{"compound": "methylated amorphous SiO2 (a model of SiOCH), with 2.8 Si-CH3 and 1.4 OH per nm²", "system": "reaction O-H* + SiMe2(tBu)(NMe2) → O-SiMe2(tBu)* + HNMe2 (SiMe2(tBu)(NMe2) = (tert-butyl)(dimethylamino)dimethylsilane), 1.45 nm² cell", "method": "rev-vdW-DF2//r2SCAN+rVV10", "remark": "not checked against measurements; one patch of a glass that a learned potential made; the slab may have a lower form", "reaction energy (from the separated reactants to the adsorbed products) [eV]": -1.34, "reaction energy (from the separated reactants to the separated products) [eV]": -0.96, "desorption energy of the gaseous product [eV]": 0.38}
{"compound": "a-InGaZnO4 cooled at a rate of 3 × 10¹² K/s", "system": "O atom (bonded to 1 In, 1 Ga and 2 Zn at 1.87 to 2.24 Å), defect-free, quenched sample 3", "method": "r2SCAN", "remark": "such values missed their lab check; a learned potential made the glass", "quadrupole coupling C_Q of ¹⁷O [MHz]": -3.47, "field-gradient asymmetry η": 0.80}